Simulation summary

- hydroxylated monoclinic ZrO2(-111), with 4.5 bridging OH per nm², reaction OH* + BuPO3H2 → O2P(OH)Bu* + H2O (BuPO3H2 = butylphosphonic acid), 1.33 nm² cell: r2SCAN+rVV10 length of the new Zr-O bond in the product 2.15 Å
- amorphous HfO₂ with a surface OH concentration of 6.7 per nm², reaction O-H* + ZrCl4 → O-ZrCl3* + HCl (first ligand exchange), in-plane supercell area 1.19 nm²: r2SCAN+rVV10 (remark: one patch of a glass that a learned potential made) Zr-O bond length of the newly formed bond in the product 1.88 Å
- hydroxylated α-Al2O3(0001), with 15.3 bridging OH per nm², reaction O-H* + Zr(NEtMe)4 → O-Zr(NEtMe)3* + HNEtMe (first ligand exchange), 1.37 nm² cell: r2SCAN+rVV10 (remark: other bonds change too) Zr-O bond length of the newly formed bond in the product 2.03 Å